Relaxed structures from a DFT study of N on O's site near the interface of SiO2 on the polar faces of GaN

They can include metastable forms and reference structures, such as a clean host or a free molecule. Learned potentials proposed many of the starting structures, and made any amorphous part.

A periodic cell (Ga79H6N76O72Si33, charge +1), relaxed in r2SCAN:
266
Lattice="11.4786 0 0 -0.4415 11.4701 0 0.483 -0.349 25.1699" pbc="T T T"
N 2.243 8.882 0.431
N 4.461 11.087 0.525
N 8.465 7.055 0.59
N 3.22 5.789 0.658
N 0.105 6.489 0.688
N 5.431 8.016 0.665
N 7.627 10.319 0.714
N 1.814 0.481 0.812
N 10.254 1.16 0.842
N 7.141 1.884 0.834
N 0.981 3.478 0.822
N 9.371 4.141 0.752
N 6.237 4.862 0.757
N 10.634 9.541 0.793
N 4.057 2.718 0.924
Ga 4.039 9.313 1.224
Ga 6.667 0.07 1.295
Ga 3.631 0.89 1.342
Ga 1.849 7.07 1.262
Ga 10.217 7.7 1.275
Ga 7.223 8.477 1.308
Ga 0.947 10.111 1.323
Ga 8.923 2.385 1.435
Ga 2.737 4.029 1.387
Ga 11.114 4.75 1.373
Ga 8 5.365 1.38
Ga 4.987 6.209 1.367
Ga 9.363 10.87 1.429
Ga 0.494 1.716 1.476
Ga 5.829 3.155 1.503
N 1.868 7.04 3.233
N 10.224 7.757 3.248
N 4.059 9.297 3.198
N 6.701 0.094 3.263
N 3.632 0.879 3.303
N 2.736 3.978 3.325
N 11.118 4.718 3.318
N 8.026 5.457 3.317
N 4.963 6.242 3.298
N 7.173 8.513 3.257
N 0.975 10.066 3.265
N 0.534 1.672 3.39
N 8.909 2.409 3.371
N 5.83 3.169 3.41
N 9.364 10.827 3.354
Ga 3.188 5.762 3.941
Ga 0.094 6.513 3.918
Ga 5.393 8.034 3.917
Ga 2.309 8.809 3.923
Ga 10.693 9.531 3.935
Ga 7.59 10.299 3.946
Ga 4.504 11.068 3.939
Ga 1.864 0.373 3.957
Ga 10.247 1.142 4.01
Ga 7.145 1.869 3.988
Ga 4.042 2.672 3.985
Ga 0.974 3.466 3.983
Ga 9.355 4.205 3.982
Ga 6.273 4.968 3.998
Ga 8.481 7.241 3.953
N 1.865 0.368 5.902
N 10.257 1.14 5.949
N 7.143 1.891 5.92
N 4.048 2.677 5.93
N 0.976 3.445 5.911
N 9.35 4.218 5.918
N 6.273 4.979 5.931
N 3.204 5.748 5.881
N 0.103 6.507 5.877
N 8.48 7.259 5.903
N 5.401 8.034 5.881
N 2.322 8.816 5.876
N 10.714 9.544 5.881
N 7.603 10.308 5.898
N 4.517 11.075 5.896
Ga 3.624 0.877 6.548
Ga 8.909 2.425 6.535
Ga 11.128 4.712 6.534
Ga 1.886 7.024 6.503
Ga 10.246 7.777 6.54
Ga 9.383 10.801 6.543
Ga 6.726 0.109 6.564
Ga 0.566 1.657 6.56
Ga 5.829 3.191 6.556
Ga 2.726 3.979 6.555
Ga 8.029 5.487 6.594
Ga 4.958 6.256 6.576
Ga 7.162 8.532 6.568
Ga 4.087 9.297 6.564
Ga 0.985 10.067 6.567
N 1.916 7.029 8.425
N 6.745 0.118 8.517
N 3.626 0.883 8.497
N 0.587 1.65 8.511
N 8.9 2.431 8.458
N 5.826 3.206 8.498
N 2.703 3.991 8.492
N 11.126 4.696 8.471
N 4.972 6.256 8.534
N 10.246 7.782 8.488
N 7.18 8.54 8.528
N 4.11 9.3 8.534
N 0.996 10.074 8.54
N 9.414 10.79 8.488
N 8.016 5.49 8.552
Ga 10.25 1.153 9.015
Ga 0.146 6.503 8.997
Ga 7.146 1.927 9.137
Ga 4.033 2.709 9.069
Ga 9.356 4.2 9.129
Ga 2.318 8.78 9.139
Ga 4.528 11.113 9.13
Ga 1.889 0.379 9.225
Ga 0.96 3.439 9.188
Ga 6.249 4.964 9.242
Ga 3.198 5.755 9.182
Ga 8.494 7.266 9.201
Ga 5.444 8.013 9.207
Ga 10.732 9.526 9.211
Ga 7.655 10.322 9.172
N 10.221 1.167 10.889
N 0.22 6.507 10.859
N 3.979 2.743 10.954
N 7.117 1.94 11.082
N 9.346 4.192 11.065
N 3.216 5.75 11.105
N 2.362 8.786 11.084
N 7.73 10.352 11.117
N 4.527 11.136 11.117
N 0.891 3.412 11.207
N 8.499 7.257 11.177
N 5.477 8.042 11.225
N 1.919 0.392 11.273
N 6.21 4.94 11.252
N 10.787 9.473 11.256
Ga 4.115 9.324 11.49
Ga 11.098 4.827 11.598
Ga 6.793 0.146 11.713
Ga 3.736 1.032 11.739
Ga 0.422 1.555 11.712
Ga 8.914 2.402 11.667
Ga 5.713 3.105 11.738
Ga 10.343 7.577 11.671
Ga 9.53 10.893 11.681
Ga 2.707 3.983 11.8
Ga 8.01 5.436 11.776
Ga 1.884 6.988 11.787
Ga 7.264 8.606 11.9
Ga 1.096 10.025 11.925
Ga 4.91 6.255 11.954
O 10.637 6.034 13.045
O 10.984 0.333 13.177
O 4.898 2.057 13.223
H 2.714 3.918 13.325
H 1.678 6.954 13.299
O 8.963 2 13.434
O 6.67 -0.15 13.461
O 8.192 5.31 13.566
O 7.418 8.947 13.691
O 1.55 9.814 13.663
O 4.836 6.393 13.776
Si 9.619 5.581 14.242
Si 9.854 0.939 14.254
Si 7.104 10.369 14.417
O 8.538 11.126 14.749
Si 4.998 2.443 14.827
O 6.109 3.647 14.881
O 3.214 8.105 14.919
O 10.16 4.255 14.967
Si 2.444 9.527 14.96
O 3.602 10.672 15.009
Si 3.982 6.694 15.115
O 2.858 5.516 15.309
O 9.666 6.841 15.262
O 3.557 2.944 15.362
O 10.628 1.691 15.458
O 1.022 3.528 15.678
O 6.156 10.266 15.744
O 5.48 1.229 15.771
Si 10.936 3.217 15.929
Si 2.53 4.06 15.931
Si 4.795 11.111 16.018
O 7.449 5.827 16.056
Si 6.837 4.304 16.176
O 1.585 9.607 16.319
O 4.858 6.794 16.52
Si 8.59 6.945 16.451
O 7.948 3.267 16.723
O 8.255 8.521 16.69
O 10.566 9.872 16.928
O 5.684 4.451 17.314
O 10.406 3.358 17.472
O 2.647 4.187 17.518
Si 9.081 9.638 17.543
O 4.304 10.849 17.544
Si 0.58 9.654 17.552
O 8.168 10.961 17.732
Si 5.354 5.957 17.841
O 9.211 6.47 17.872
Si 8.881 3.199 18.055
O 0.699 8.275 18.413
O 0.979 10.89 18.549
O 6.689 6.452 18.674
O 8.667 1.82 18.86
Si 2.829 4.926 18.919
O 4.153 5.864 18.915
Si 8.089 0.325 19.036
Si 4.957 -0.131 19.07
O 8.416 4.365 19.094
Si 8.216 5.976 19.058
O 9.425 9.175 19.068
O 6.496 0.319 19.203
O 1.576 5.886 19.263
O 4.048 1.184 19.363
Si 1.112 7.368 19.688
O 2.973 3.707 19.949
Si 1.241 -0.076 20.082
O 4.119 10.089 20.074
O 1.667 1.472 20.31
Si 3.154 2.159 20.311
Si 9.487 10.082 20.418
O 8.224 11.085 20.386
O 8.677 6.611 20.465
O 2.356 8.087 20.467
O 10.768 11.067 20.538
O 11.317 7.172 20.677
Si 2.949 9.482 21.014
O 1.769 10.571 21.089
Si 9.849 7.337 21.319
O 9.52 8.918 21.539
O 3.946 2.296 21.721
O 5.452 0.174 22.308
O 3.325 9.213 22.649
Si 4.855 1.57 22.808
O 9.823 6.602 22.788
N 5.985 9.075 23.233
O 7.02 10.138 23.306
O 4.938 4.592 23.439
O 1.137 7.677 23.431
O 2.376 5.202 23.464
O 9.618 2.291 23.63
O 6.044 2.359 23.604
O 11.194 4.471 23.636
O 6.992 6.477 23.639
O 9.544 10.802 23.625
O 1.01 1.201 23.692
O 4.371 7.064 23.749
Ga 4.906 10.505 23.682
O 8.499 4.699 23.772
Si 2.214 8.764 23.834
O 3.668 0.921 23.872
Ga 0.768 5.928 23.893
Si 8.637 6.64 23.943
O 1.451 10.21 23.882
Ga 6.596 4.161 23.992
Si 3.812 5.528 24.026
O 8.611 8.3 23.952
Ga 10.723 0.918 24.054
Si 9.847 3.791 24.131
Si 5.879 7.599 24.061
Si 8.395 9.844 24.133
Si 2.205 0.295 24.226
H 11.109 9.251 24.942
H 7.581 1.61 24.982
H 1.435 3.093 24.968
H 4.655 2.407 25.085

A periodic cell (Ga79H6N76O72Si33, net moment 1 μB), relaxed in r2SCAN:
266
Lattice="11.4786 0 0 -0.4415 11.4701 0 0.483 -0.349 25.1699" pbc="T T T"
N 8.501 7.245 0.518
N 5.382 7.941 0.593
N 2.279 8.84 0.601
N 4.579 11.061 0.57
N 9.377 4.185 0.686
N 0.118 6.479 0.724
N 1.004 3.464 0.847
N 6.256 4.91 0.75
N 3.192 5.758 0.767
N 10.716 9.573 0.842
N 7.714 10.357 0.846
N 1.887 0.455 0.865
N 10.321 1.184 0.909
N 7.189 1.927 0.87
N 4.111 2.723 0.973
Ga 4.075 9.308 1.222
Ga 6.722 0.105 1.343
Ga 3.731 0.858 1.332
Ga 8.034 5.457 1.266
Ga 10.272 7.752 1.284
Ga 7.159 8.541 1.289
Ga 8.975 2.427 1.426
Ga 2.752 3.985 1.448
Ga 11.118 4.738 1.367
Ga 4.993 6.21 1.41
Ga 1.841 7.091 1.372
Ga 1.033 10.093 1.358
Ga 0.573 1.695 1.506
Ga 5.886 3.196 1.506
Ga 9.451 10.884 1.5
N 4.101 9.304 3.238
N 6.744 0.125 3.322
N 3.679 0.888 3.329
N 11.142 4.724 3.325
N 8.06 5.502 3.252
N 4.98 6.252 3.336
N 1.883 7.039 3.321
N 10.254 7.78 3.266
N 7.174 8.533 3.255
N 1.013 10.078 3.323
N 0.581 1.681 3.427
N 8.948 2.438 3.379
N 5.871 3.197 3.424
N 2.762 3.977 3.376
N 9.412 10.844 3.423
Ga 0.103 6.518 3.943
Ga 8.499 7.271 3.934
Ga 5.412 8.049 3.944
Ga 1.914 0.383 3.978
Ga 10.284 1.171 4.026
Ga 7.186 1.896 3.999
Ga 4.087 2.674 3.996
Ga 0.995 3.474 4.007
Ga 9.37 4.238 3.964
Ga 6.319 4.995 3.986
Ga 3.211 5.763 3.978
Ga 2.35 8.825 3.952
Ga 10.739 9.548 3.97
Ga 7.622 10.317 3.955
Ga 4.544 11.075 3.956
N 1.895 0.385 5.933
N 7.172 1.914 5.94
N 0.995 3.463 5.938
N 9.368 4.244 5.917
N 6.306 5.001 5.933
N 3.229 5.759 5.917
N 0.119 6.519 5.906
N 8.501 7.279 5.901
N 5.426 8.046 5.912
N 2.351 8.829 5.915
N 10.743 9.557 5.92
N 7.63 10.321 5.919
N 4.545 11.088 5.926
N 10.283 1.164 5.973
N 4.079 2.693 5.952
Ga 8.935 2.452 6.541
Ga 11.144 4.727 6.547
Ga 1.906 7.038 6.519
Ga 6.754 0.127 6.569
Ga 3.654 0.893 6.561
Ga 0.592 1.672 6.575
Ga 5.859 3.214 6.559
Ga 2.75 3.989 6.568
Ga 8.054 5.51 6.598
Ga 4.986 6.269 6.586
Ga 10.263 7.792 6.552
Ga 7.187 8.549 6.578
Ga 4.114 9.312 6.583
Ga 1.014 10.083 6.586
Ga 9.407 10.82 6.55
N 1.932 7.042 8.446
N 6.766 0.137 8.529
N 3.646 0.9 8.515
N 0.606 1.668 8.532
N 8.921 2.454 8.471
N 5.846 3.227 8.509
N 2.719 4.007 8.509
N 11.141 4.712 8.49
N 4.992 6.27 8.55
N 10.262 7.796 8.505
N 7.199 8.556 8.544
N 9.432 10.811 8.502
N 8.034 5.509 8.564
N 4.131 9.314 8.558
N 1.017 10.091 8.564
Ga 10.267 1.173 9.024
Ga 0.161 6.52 9.011
Ga 7.166 1.947 9.138
Ga 4.052 2.727 9.073
Ga 9.372 4.22 9.142
Ga 4.548 11.131 9.134
Ga 1.909 0.397 9.234
Ga 0.977 3.457 9.199
Ga 6.268 4.982 9.25
Ga 3.217 5.77 9.191
Ga 8.512 7.283 9.212
Ga 5.463 8.027 9.217
Ga 2.337 8.794 9.15
Ga 10.746 9.544 9.215
Ga 7.674 10.341 9.177
N 10.234 1.187 10.903
N 0.231 6.525 10.876
N 3.99 2.762 10.958
N 7.129 1.959 11.087
N 9.358 4.211 11.083
N 3.231 5.767 11.116
N 2.377 8.799 11.098
N 7.742 10.37 11.125
N 4.538 11.154 11.121
N 0.903 3.433 11.224
N 8.512 7.274 11.189
N 5.489 8.055 11.239
N 1.931 0.41 11.291
N 6.221 4.959 11.265
N 10.793 9.491 11.258
Ga 4.13 9.343 11.493
Ga 11.109 4.848 11.616
Ga 6.804 0.164 11.709
Ga 3.749 1.05 11.743
Ga 0.435 1.576 11.717
Ga 8.924 2.419 11.677
Ga 5.724 3.124 11.735
Ga 10.354 7.599 11.68
Ga 9.54 10.911 11.69
Ga 2.722 4.001 11.807
Ga 8.021 5.454 11.786
Ga 1.899 7.002 11.799
Ga 7.275 8.623 11.901
Ga 1.1 10.037 11.918
Ga 4.919 6.272 11.972
O 10.638 6.059 13.065
O 10.968 0.337 13.197
O 4.901 2.075 13.218
H 2.732 3.941 13.333
H 1.693 6.945 13.309
O 8.948 2.006 13.443
O 6.66 -0.142 13.453
O 8.189 5.333 13.579
O 7.416 8.955 13.694
O 1.494 9.781 13.66
O 4.821 6.399 13.798
Si 9.836 0.944 14.266
Si 9.615 5.599 14.256
Si 7.085 10.375 14.414
Si 4.985 2.46 14.819
O 8.51 11.138 14.764
O 6.083 3.673 14.888
O 3.198 8.113 14.932
Si 2.409 9.525 14.945
O 10.157 4.263 14.962
O 3.561 10.683 14.954
Si 3.962 6.7 15.135
O 2.842 5.519 15.334
O 9.65 6.844 15.294
O 3.538 2.944 15.352
O 10.604 1.7 15.473
O 5.468 1.233 15.74
O 1.006 3.529 15.684
O 6.109 10.259 15.72
Si 10.918 3.227 15.935
Si 2.516 4.054 15.94
Si 4.753 11.118 15.973
O 7.403 5.859 16.059
Si 6.806 4.334 16.183
O 1.54 9.611 16.293
O 4.823 6.804 16.549
Si 8.547 6.969 16.457
O 7.932 3.31 16.717
O 8.192 8.545 16.654
O 10.492 9.909 16.839
O 5.656 4.463 17.326
O 10.384 3.385 17.474
O 2.643 4.148 17.528
Si 0.487 9.624 17.488
Si 9.016 9.684 17.48
O 4.228 10.871 17.482
O 8.1 11.005 17.674
Si 5.309 5.96 17.872
O 9.148 6.516 17.891
Si 8.858 3.23 18.056
O 0.513 8.191 18.265
O 0.897 10.812 18.524
O 6.638 6.452 18.715
O 8.629 1.845 18.837
Si 2.766 4.918 18.923
O 4.096 5.853 18.93
Si 4.875 -0.074 19
Si 8.011 0.361 18.983
O 9.369 9.225 19.001
O 6.418 0.385 19.111
O 8.395 4.391 19.099
Si 8.177 6 19.087
O 1.49 5.871 19.198
O 3.979 1.258 19.257
Si 1.012 7.37 19.572
Si 1.163 -0.093 20.039
O 2.894 3.723 19.984
O 4.035 10.171 20.002
O 1.574 1.466 20.182
O 2.276 8.156 20.196
Si 3.056 2.145 20.261
O 8.116 11.094 20.329
Si 9.41 10.133 20.351
O 8.655 6.624 20.496
O 10.669 11.136 20.471
O 11.271 7.206 20.644
Si 2.877 9.479 20.915
O 1.68 10.564 21.055
Si 9.818 7.412 21.309
O 9.473 8.986 21.474
O 3.771 2.154 21.701
O 5.511 0.253 22.347
O 3.332 9.038 22.403
Si 4.754 1.572 22.822
O 9.789 6.847 22.864
N 5.747 8.727 23.058
O 5.671 2.722 23.523
O 11.089 4.57 23.529
O 1.249 7.587 23.479
O 9.855 2.191 23.612
O 8.399 4.315 23.555
O 2.363 4.95 23.575
O 5.171 5.459 23.636
Ga 5.597 10.516 23.585
O 1.172 1.043 23.683
O 7.166 6.52 23.651
O 7.73 -0.274 23.81
Si 2.515 8.542 23.8
O 8.242 8.679 23.801
O 9.898 10.641 23.826
Ga 0.765 5.888 23.922
O 3.838 7.25 23.929
O 3.735 0.969 23.982
Si 9.821 3.732 24.029
Ga 6.636 4.261 23.966
Si 8.63 7.135 23.957
Si 5.681 7.282 23.957
O 1.815 10.066 23.95
Ga 10.915 0.854 24.11
Si 3.64 5.61 24.198
Si 2.363 0.165 24.268
Si 8.431 10.195 24.256
H 7.669 1.553 25.015
H 1.508 3.066 24.993
H 11.18 9.329 24.993
H 4.682 2.426 25.128

A periodic cell (Ga79H6N76O72Si33, charge -1), relaxed in r2SCAN:
266
Lattice="11.4786 0 0 -0.4415 11.4701 0 0.483 -0.349 25.1699" pbc="T T T"
N 8.602 7.248 0.531
N 5.496 7.985 0.65
N 9.427 4.196 0.696
N 6.284 4.964 0.748
N 0.185 6.512 0.729
N 4.64 11.116 0.652
N 1.958 0.433 0.838
N 1.071 3.486 0.847
N 3.236 5.803 0.808
N 10.4 1.2 0.912
N 7.258 1.957 0.874
N 10.795 9.597 0.871
N 7.776 10.384 0.87
N 4.163 2.739 0.99
Ga 8.086 5.474 1.274
Ga 10.354 7.776 1.325
Ga 7.253 8.566 1.332
Ga 4.193 9.363 1.3
Ga 6.777 0.137 1.371
Ga 3.794 0.867 1.386
Ga 9.046 2.44 1.435
Ga 11.175 4.764 1.365
Ga 5.034 6.269 1.435
Ga 0.66 1.703 1.495
Ga 5.943 3.23 1.491
Ga 2.822 4.024 1.458
Ga 1.883 7.075 1.5
N 2.408 8.851 1.462
Ga 1.085 10.124 1.479
Ga 9.515 10.904 1.519
N 11.19 4.749 3.333
N 8.12 5.526 3.263
N 10.327 7.809 3.305
N 7.274 8.556 3.294
N 6.825 0.176 3.357
N 3.732 0.915 3.377
N 0.645 1.725 3.424
N 9.017 2.465 3.389
N 5.938 3.229 3.421
N 2.831 3.995 3.394
N 5.043 6.286 3.369
N 4.29 9.364 3.362
N 1.001 10.182 3.444
N 9.461 10.88 3.444
N 1.917 6.97 3.454
Ga 2.431 8.86 3.724
Ga 1.964 0.44 4.039
Ga 10.354 1.201 4.034
Ga 7.257 1.937 4.012
Ga 4.155 2.702 4.005
Ga 1.054 3.512 4.011
Ga 9.429 4.26 3.973
Ga 6.377 5.024 3.996
Ga 3.283 5.772 4.028
Ga 0.15 6.528 4.003
Ga 8.575 7.291 3.96
Ga 5.513 8.073 4.001
Ga 10.776 9.586 4.029
Ga 7.681 10.353 3.98
Ga 4.631 11.122 4.006
N 9.425 4.27 5.935
N 6.371 5.028 5.95
N 8.559 7.301 5.932
N 2.411 8.865 5.875
N 1.95 0.439 5.989
N 10.345 1.199 5.992
N 7.24 1.951 5.962
N 4.147 2.732 5.966
N 1.05 3.499 5.957
N 3.302 5.786 5.964
N 0.16 6.548 5.959
N 5.504 8.066 5.965
N 10.781 9.588 5.976
N 7.691 10.353 5.951
N 4.612 11.138 5.976
Ga 1.969 7.096 6.496
Ga 6.819 0.163 6.589
Ga 3.718 0.935 6.573
Ga 0.642 1.712 6.604
Ga 8.999 2.48 6.565
Ga 5.924 3.247 6.572
Ga 2.814 4.024 6.571
Ga 11.195 4.761 6.565
Ga 8.113 5.536 6.618
Ga 5.055 6.296 6.611
Ga 10.312 7.821 6.585
Ga 7.252 8.58 6.607
Ga 4.153 9.337 6.556
Ga 1.089 10.098 6.558
Ga 9.462 10.862 6.582
N 1.979 7.079 8.449
N 6.827 0.172 8.549
N 3.703 0.944 8.526
N 8.982 2.479 8.508
N 5.907 3.261 8.528
N 2.783 4.049 8.51
N 11.182 4.754 8.51
N 10.305 7.829 8.535
N 9.48 10.859 8.538
N 0.652 1.712 8.579
N 8.089 5.533 8.595
N 5.053 6.303 8.573
N 7.258 8.589 8.576
N 4.184 9.344 8.558
N 1.068 10.121 8.563
Ga 0.214 6.564 9.024
Ga 10.315 1.202 9.082
Ga 4.109 2.766 9.071
Ga 2.393 8.828 9.144
Ga 4.602 11.159 9.116
Ga 1.973 0.415 9.201
Ga 7.219 1.974 9.158
Ga 1.043 3.529 9.17
Ga 9.424 4.244 9.173
Ga 3.27 5.818 9.183
Ga 8.562 7.313 9.233
Ga 5.511 8.065 9.223
Ga 10.796 9.582 9.216
Ga 7.724 10.372 9.204
Ga 6.317 5.017 9.269
N 0.266 6.566 10.899
N 10.316 1.211 10.992
N 4.037 2.804 10.951
N 7.178 1.982 11.111
N 9.406 4.221 11.121
N 3.28 5.82 11.108
N 2.423 8.841 11.102
N 7.777 10.399 11.147
N 4.575 11.195 11.087
N 0.98 3.532 11.189
N 8.552 7.299 11.214
N 10.825 9.519 11.227
N 1.986 0.443 11.301
N 6.253 4.997 11.292
N 5.527 8.089 11.256
Ga 0.569 1.699 11.524
Ga 4.178 9.393 11.489
Ga 11.147 4.897 11.636
Ga 6.832 0.183 11.722
Ga 3.807 1.085 11.732
Ga 8.969 2.431 11.741
Ga 5.77 3.155 11.727
Ga 10.392 7.649 11.682
Ga 2.794 4.064 11.793
Ga 8.059 5.48 11.794
Ga 1.945 7.046 11.801
Ga 9.564 10.905 11.761
Ga 7.307 8.65 11.914
Ga 1.111 10.06 11.891
Ga 4.945 6.323 11.995
O 10.659 6.066 13.107
O 4.907 2.052 13.187
H 2.795 3.989 13.316
H 1.748 6.926 13.308
O 10.707 0.016 13.378
O 6.076 11.182 13.414
O 8.851 1.914 13.473
O 8.19 5.325 13.585
O 1.368 9.661 13.625
O 7.432 8.931 13.72
O 4.72 6.476 13.824
Si 9.675 0.827 14.346
Si 9.613 5.588 14.271
Si 6.945 10.302 14.444
Si 4.939 2.423 14.785
O 6.012 3.654 14.878
Si 2.258 9.502 14.936
O 3.403 10.672 14.888
O 10.125 4.231 14.962
O 8.22 11.184 14.972
O 3.032 8.086 15.078
Si 3.851 6.69 15.173
O 3.475 2.876 15.299
O 2.775 5.455 15.343
O 9.591 6.814 15.331
O 10.504 1.64 15.488
O 5.422 1.172 15.671
O 0.945 3.443 15.678
O 5.889 10.112 15.678
Si 10.848 3.161 15.93
Si 2.456 3.975 15.918
Si 4.608 11.076 15.905
O 7.297 5.84 16.041
Si 6.724 4.313 16.18
O 1.341 9.72 16.235
Si 8.442 6.941 16.45
O 4.714 6.757 16.589
O 8.038 8.504 16.638
O 7.86 3.295 16.703
O 10.246 10.004 16.724
O 5.57 4.413 17.322
Si 0.224 9.639 17.365
Si 8.811 9.704 17.425
O 4.066 10.915 17.413
O 10.31 3.339 17.471
O 2.614 4.02 17.506
O 7.82 10.958 17.663
Si 5.188 5.891 17.898
O 9.017 6.484 17.89
Si 8.779 3.19 18.044
O 0.152 8.112 17.954
O 0.619 10.754 18.491
O 6.514 6.377 18.749
O 8.537 1.796 18.81
Si 4.703 0.011 18.912
Si 2.605 4.856 18.871
O 3.961 5.754 18.943
O 9.244 9.271 18.936
Si 7.825 0.354 18.972
O 1.311 5.834 18.953
O 6.235 0.48 19.086
O 3.793 1.334 19.145
O 8.313 4.342 19.095
Si 8.067 5.949 19.09
Si 0.792 7.345 19.234
O 2.106 8.237 19.541
O 3.854 10.251 19.896
Si 0.956 -0.149 20.013
O 2.608 3.706 19.995
O 1.457 1.374 20.216
Si 2.901 2.136 20.251
Si 9.237 10.131 20.318
O 7.908 11.05 20.305
O 11.177 7.251 20.448
O 8.576 6.582 20.479
Si 2.658 9.374 20.54
O 10.459 11.178 20.473
O 1.45 10.382 20.94
Si 9.764 7.399 21.233
O 9.358 8.959 21.407
O 3.725 2.132 21.628
O 3.038 8.576 21.872
O 5.62 0.42 22.382
Si 4.755 1.692 22.794
O 9.802 6.817 22.774
N 5.518 8.766 23.186
O 0.89 7.697 23.294
Si 2.324 8.444 23.305
O 5.542 2.985 23.435
O 11.084 4.62 23.547
Ga 5.646 10.518 23.498
O 1.243 0.78 23.59
O 10.001 2.197 23.604
O 8.397 4.22 23.572
O 2.373 5.048 23.589
O 5.099 5.878 23.71
O 7.282 6.494 23.674
O 7.786 -0.279 23.804
O 8.361 8.662 23.841
O 9.945 10.627 23.84
Ga 0.749 5.958 23.911
O 2.25 9.962 23.912
O 3.769 1.048 23.963
Si 9.852 3.725 24.038
Ga 6.624 4.435 23.96
Si 8.756 7.13 23.966
Si 5.914 7.451 23.999
Ga 11.003 0.823 24.116
Si 2.505 0.08 24.249
O 3.232 7.439 24.224
Si 3.555 5.846 24.275
Si 8.475 10.194 24.276
H 7.744 1.569 25.019
H 1.593 3.128 24.994
H 11.25 9.337 25.021
H 4.694 2.433 25.143
